K2NiPuO6 (I4/mmm) by r²SCAN+U -> hole effective density of states (Nv) at 300 K 1.2e+20 cm⁻³, VB1–VB2 splitting in the spin channel of the VBM 0.30 eV, absolute energy difference between the majority- and minority-spin VBMs 0.29 eV
Gd2MnSbO7 (Imma) by r²SCAN+U -> hole effective density of states (Nv) at 300 K 1.2e+20 cm⁻³, VB1–VB2 splitting in the spin channel of the VBM 0.32 eV, absolute energy difference between the majority- and minority-spin VBMs 1.74 eV
K2Cr2USe6 (C2/m) by r²SCAN+rVV10 -> hole effective density of states (Nv) at 300 K 3.3e+20 cm⁻³, VB1–VB2 splitting in the spin channel of the VBM 0.00 eV, absolute energy difference between the majority- and minority-spin VBMs 0.79 eV
V3W(PO4)6 (P1) by r²SCAN+U -> hole effective density of states (Nv) at 300 K 1e+21 cm⁻³, VB1–VB2 splitting in the spin channel of the VBM 0.02 eV, absolute energy difference between the majority- and minority-spin VBMs 1.06 eV
Rb3Pb2MnF9 (P-3m1) by r²SCAN+U -> hole effective density of states (Nv) at 300 K 1.2e+20 cm⁻³, VB1–VB2 splitting in the spin channel of the VBM 0.24 eV, absolute energy difference between the majority- and minority-spin VBMs 1.26 eV
Al19CrO30 (P1) by r²SCAN+U -> hole effective density of states (Nv) at 300 K 3.5e+20 cm⁻³, VB1–VB2 splitting in the spin channel of the VBM 0.06 eV, absolute energy difference between the majority- and minority-spin VBMs 1.05 eV
Fr3MnBr5 (I4/mcm) by r²SCAN+U+rVV10 -> hole effective density of states (Nv) at 300 K 2.3e+20 cm⁻³, VB1–VB2 splitting in the spin channel of the VBM 0.00 eV, absolute energy difference between the majority- and minority-spin VBMs 0.06 eV
LiMnCr2F8 (Cmm2) by r²SCAN+U -> hole effective density of states (Nv) at 300 K 2.2e+21 cm⁻³, VB1–VB2 splitting in the spin channel of the VBM 0.92 eV, absolute energy difference between the majority- and minority-spin VBMs 2.04 eV
CaCoF6 (R-3) by r²SCAN+U -> hole effective density of states (Nv) at 300 K 7.3e+20 cm⁻³, VB1–VB2 splitting in the spin channel of the VBM 0.06 eV, absolute energy difference between the majority- and minority-spin VBMs 0.39 eV
CuFe5O8 (F-43m) by r²SCAN+U -> hole effective density of states (Nv) at 300 K 2.9e+20 cm⁻³, VB1–VB2 splitting in the spin channel of the VBM 0.00 eV, absolute energy difference between the majority- and minority-spin VBMs 0.26 eV
Rb2Ni(SeO4)2·6H2O (P21/c) by r²SCAN+U -> hole effective density of states (Nv) at 300 K 3.1e+20 cm⁻³, VB1–VB2 splitting in the spin channel of the VBM 0.00 eV, absolute energy difference between the majority- and minority-spin VBMs 0.33 eV
RbIn2TiI6 (P1) by r²SCAN+U+rVV10 -> hole effective density of states (Nv) at 300 K 7.6e+19 cm⁻³, VB1–VB2 splitting in the spin channel of the VBM 0.19 eV, absolute energy difference between the majority- and minority-spin VBMs 0.01 eV
BaCrF4 (I4/mcm) by r²SCAN+U -> hole effective density of states (Nv) at 300 K 1.7e+21 cm⁻³, VB1–VB2 splitting in the spin channel of the VBM 0.00 eV
rubidium hexafluoromanganate(IV) (Rb2MnF6) (P63mc) by r²SCAN+U -> hole effective density of states (Nv) at 300 K 4.8e+21 cm⁻³, VB1–VB2 splitting in the spin channel of the VBM 0.00 eV, absolute energy difference between the majority- and minority-spin VBMs 0.22 eV
Rb2MoOF5 (I4mm) by r²SCAN+U -> hole effective density of states (Nv) at 300 K 1.1e+21 cm⁻³, VB1–VB2 splitting in the spin channel of the VBM 2.35 eV, absolute energy difference between the majority- and minority-spin VBMs 2.46 eV
TlV5Se8 (Cm) by r2SCAN -> hole effective density of states (Nv) at 300 K 1.1e+20 cm⁻³, VB1–VB2 splitting in the spin channel of the VBM 0.13 eV, absolute energy difference between the majority- and minority-spin VBMs 0.49 eV